According to r2SCAN+rVV10, Ba₂CeSe₅Zn (Cmc2₁) has a n(Ba 5p) per atom summed over filled states of 6.0, a VBM-referenced center of mass of the occupied Ba 5p partial DOS of -12.19 eV, a n(Ce 5d) per atom summed over filled states of 2.2, a n(Ce 4f) per atom summed over filled states of 1.0, a VBM-referenced center of mass of the occupied Ce 4f partial DOS of -0.91 eV and a n(Zn 3d) per atom summed over filled states of 10.
At the r2SCAN level, Hf₃Si₄Y₂ (P2₁/c) shows a n(Y 4d) per atom summed over filled states of 2.2, a DOS-weighted average of E − EF over occupied Y 4d states of -2.22 eV, a n(Hf 5d) per atom summed over filled states of 3.2, a DOS-weighted average of E − EF over occupied Hf 5d states of -2.05 eV, a n(Si 3p) per atom summed over filled states of 3.0 and a DOS-weighted average of E − EF over occupied Si 3p states of -2.83 eV.